Simulation summary

Q: What does MACE-MPA-0 (machine-learned potential) give for the tantalum vanadium carbide Ta2VC3 (space group Immm, orthorhombic) (under biaxial strain of +2.4% in the (001) plane, other dimensions fixed)?
A: The E_strain is 27.74 meV/atom and the ⟨σ_∥⟩ (tension positive) is 16.48 GPa.

Q: What does PET-OMat-S (machine-learned potential) give for the iridium molybdenum oxide IrMoO5 (space group Amm2, orthorhombic) (-1.6% biaxial strain parallel to (001))?
A: The E_strain is 11.26 meV/atom and the ⟨σ_∥⟩ (tension positive) is -8.725 GPa.

Q: What does DFT-r2SCAN give for rock-salt LiBr (space group Fm-3m) (+5.4% shear strain between [001] and [110])?
A: The E_strain is 3.984 meV/atom and the σ_shear is 1.151 GPa.

Q: What does DFT-PBEsol give for ordered Sn0.4Si0.6 (space group C2/m, monoclinic) (shear strain of +1.2% between the [001] and [010] directions)?
A: The E_strain is 0.542 meV/atom and the σ_shear is 0.593 GPa.

Task: estimate the DFT-PBEsol result for ordered CdSe0.625Te0.375 (space group P3m1, trigonal) (-2% biaxial strain parallel to (0001)).
Answer: E_strain 6.411 meV/atom and ⟨σ_∥⟩ (tension positive) -1.563 GPa

Q: What does MACE-MPA-0 (machine-learned potential) give for the barium calcium titanium oxide BaCaTi2O6 (space group Pmm2, orthorhombic) (+1.5% uniaxial strain parallel to [010])?
A: The E_strain is 0.808 meV/atom and the σ (uniaxial, tension positive) is 1.537 GPa.

Task: estimate the PET-OMAD-S (machine-learned potential) result for ZrOS (space group P213) (+2.25% biaxial strain in the (001) plane).
Answer: E_strain 9.604 meV/atom and ⟨σ_∥⟩ (tension positive) 4.458 GPa

Task: estimate the PET-OMat-S (machine-learned potential) result for famatinite Cu3SbS4 (+3% biaxial strain parallel to (100)).
Answer: E_strain 7.224 meV/atom and ⟨σ_∥⟩ (tension positive) 1.980 GPa

Q: What does DFT (LDA) give for ordered PbSe0.5Te0.5 (space group P4mm, tetragonal) (+1% uniaxial strain parallel to [001])?
A: The E_strain is 0.710 meV/atom and the σ (uniaxial, tension positive) is 0.803 GPa.

Q: What does DFT-r2SCAN give for ordered TaAs0.5P0.5 (space group Imm2, orthorhombic) (uniaxially strained by +4.5% along [010], zero transverse strain)?
A: The E_strain is 32.34 meV/atom and the σ (uniaxial, tension positive) is 13.45 GPa.

Task: estimate the PET-OMAD-S (machine-learned potential) result for PdPt5Ge3 (space group Amm2) (+5.4% shear strain between [100] and [001]).
Answer: E_strain 8.985 meV/atom and σ_shear 3.463 GPa

Q: What does SevenNet-l3i5 (machine-learned potential) give for KLaPdO3 (space group C2/m) (-0.8% biaxial strain in the (010) plane)?
A: The E_strain is 0.842 meV/atom and the ⟨σ_∥⟩ (tension positive) is -1.037 GPa.

Q: What does DFT-r2SCAN give for the tantalum niobium molybdenum phosphide TaNbMo4P6 (space group Cm, monoclinic) (-1.5% biaxial strain parallel to (100))?
A: The E_strain is 9.114 meV/atom and the ⟨σ_∥⟩ (tension positive) is -6.664 GPa.

Q: What does DFT-PBEsol give for ordered NiGe0.5Si0.5 (space group Pmc2_1, orthorhombic) (+1.2% biaxial strain parallel to (001)) (remark: doubtful)?
A: The E_strain is 2.678 meV/atom.

Task: estimate the SevenNet-l3i5 (machine-learned potential) result for MnFe2Pt4Ni5 (space group Pmmm) (-1% uniaxial strain along [100]).
Answer: E_strain 0.547 meV/atom and σ (uniaxial, tension positive) -1.329 GPa

Q: What does DFT-PBE give for a two-dimensional crystal of ordered Hf0.5Zr0.5S2 (ε_biax = +3% in plane)?
A: The E_strain is 19.62 meV/atom and the average in-plane stress (tensile positive) is 2.529 N/m.

Task: estimate the DFT (LDA) result for ordered Ga0.5Al0.5Sb (space group R3m, rhombohedral) (-1% biaxial strain parallel to (0001)).
Answer: E_strain 2.622 meV/atom and ⟨σ_∥⟩ (tension positive) -1.335 GPa

Task: estimate the DFT-PBEsol result for the lutetium scandium tantalum oxide LuScTa2O8 (space group P2, monoclinic) (-0.75% biaxial strain parallel to (001)).
Answer: E_strain 1.362 meV/atom and ⟨σ_∥⟩ (tension positive) -2.182 GPa

Task: estimate the MEAM (force field) result for rock-salt TiC (space group Fm-3m) (+0.75% biaxial strain in the (001) plane).
Answer: E_strain 2.152 meV/atom and ⟨σ_∥⟩ (tension positive) 4.207 GPa

Task: estimate the r2SCAN+D4 result for ordered In0.5Ga0.5N (space group P-4m2, tetragonal) (+0.5% biaxial strain parallel to (001)).
Answer: E_strain 0.403 meV/atom and ⟨σ_∥⟩ (tension positive) 0.967 GPa

Task: estimate the PET-MAD-S 1.6 (machine-learned potential) result for TlBiSeTe (space group R3m) (-2% biaxial strain in the (0001) plane).
Answer: E_strain 3.727 meV/atom and ⟨σ_∥⟩ (tension positive) -0.919 GPa

Task: estimate the DFT-PBEsol result for the niobium arsenide NbAs2 (space group C2/m, monoclinic) (uniaxially strained by +1% along [100], zero transverse strain).
Answer: E_strain 1.693 meV/atom and σ (uniaxial, tension positive) 3.302 GPa

Task: estimate the DFT-PBEsol result for ScInAl4N6 (space group Cm) (-0.75% biaxial strain in the (010) plane).
Answer: E_strain 1.409 meV/atom and ⟨σ_∥⟩ (tension positive) -2.200 GPa

Q: What does DFT-r2SCAN give for SrAuSi3 (space group I4mm) (+1.5% biaxial strain in the (001) plane) (remark: doubtful)?
A: The E_strain is 4.244 meV/atom.

Q: What does PBEsol+D3(BJ) give for the lutetium gallium oxide LuGaO3 (space group P6_3/mmc, hexagonal) (-0.5% biaxial strain parallel to (0001))?
A: The E_strain is 0.445 meV/atom and the ⟨σ_∥⟩ (tension positive) is -1.230 GPa.

Task: estimate the PET-OMat-S (machine-learned potential) result for ordered Sc0.6Al0.4N (space group R-3m, rhombohedral) (-3% biaxial strain parallel to (0001)).
Answer: E_strain 32.09 meV/atom and ⟨σ_∥⟩ (tension positive) -17.41 GPa

Q: What does PET-OMat-S+D3(BJ) (machine-learned potential) give for Bi3TeSe2 (space group P-3m1, trigonal) (-1.5% biaxial strain parallel to (0001))?
A: The E_strain is 1.686 meV/atom and the ⟨σ_∥⟩ (tension positive) is -0.571 GPa.

Q: What does DFT-PBE give for InCuSTe (space group I2_12_12_1, orthorhombic) (shear strain of +1.2% between the [100] and [010] directions)?
A: The E_strain is 0.365 meV/atom and the σ_shear is 0.371 GPa.

Task: estimate the DFT (LDA) result for rock-salt NaH (+1% biaxial strain parallel to (001)).
Answer: E_strain 0.605 meV/atom and ⟨σ_∥⟩ (tension positive) 0.714 GPa

Q: What does PET-OMat-S+D3(BJ) (machine-learned potential) give for Ta3SbO10 (space group Pm, monoclinic) (uniaxially strained by +2.25% along [010], zero transverse strain)?
A: The E_strain is 13.17 meV/atom and the σ (uniaxial, tension positive) is 13.29 GPa.

Q: What does PET-OMat-S+D3(BJ) (machine-learned potential) give for the iridium copper fluoride IrCuF8 (space group Imm2, orthorhombic) (-0.75% uniaxial strain parallel to [100])?
A: The E_strain is 0.239 meV/atom and the σ (uniaxial, tension positive) is -0.769 GPa.

Q: What does PET-OMAD-S (machine-learned potential) give for the hafnium zirconium tantalum oxide HfZr2TaO8 (space group P-4m2, tetragonal) (-3% biaxial strain parallel to (100))?
A: The E_strain is 21.53 meV/atom and the ⟨σ_∥⟩ (tension positive) is -10.82 GPa.